We ran r2SCAN meta-GGA on S in hcp Ru at the symmetric tilt grain boundary with boundary plane (11-24) and rotation axis [1-100] (substitutional at the most open Ru site, one solute per 0.65 nm²) (remark: this method missed its lab check) and found that its dopant or impurity segregation energy, bulk Ru substitutional site as zero (negative if trapped) is -1.21 eV.